Calculated properties

crystal  system  method  remark  result
gaseous C5Me5H  name: pentamethylcyclopentadiene  binary-encounter-Bethe (BEB) theory on Hartree-Fock orbitals with an ωB97M-V threshold  -  maximum total electron ionization cross section σ_max 24.4 Å²
reactant complex of the gas-phase ligand exchange Mo(CH2CHCH2)Cp(CO)2 + AlH3 → MoHCp(CO)2 + AlH2(CH2CHCH2)  spin multiplicity 1  ωB97M-V//ωB97X-D3(BJ)  not checked against measurements  ΔH(298 K) relative to separated reactants -54.6 kJ/mol
4-atom cluster of molybdenum on an α-cristobalite SiO2(101) slab terminated with 4.9 single silanols nm⁻²  minimum-energy configuration found, non-reacted with the surface  DFT (PBEsol)  the same calculation in r2SCAN+rVV10 missed its lab check; may include a change of the surface itself; rests on an intact structure that is metastable against reacting with the surface; the flat form isn't level  cluster binding energy per atom vs. separated adatoms on the surface (positive = bound) 3.39 eV; detachment energy of one atom to an isolated adatom 5.04 eV; E/atom above the bulk metal 3.43 eV; Eb = (E_slab + n E_atom − E_cluster/slab)/n 3.69 eV; energy to split into supported clusters of 2 and 2 atoms 3.52 eV
BuSH adsorbed on bare θ-TaN(0001), ending in Ta  coverage 1.12 per nm², reacted: split into C4H8 (on Ta), S (on Ta) and 2 × H (on Ta), 1 S-C, 1 C-H and 1 S-H bonds opened  rev-vdW-DF2  the same calculation in r2SCAN+rVV10 missed its lab check; the surface is metastable, as it has a lower form; other products may be lower  reaction energy for chemisorption from the gas, with reaction at the surface (negative = exothermic) -6.09 eV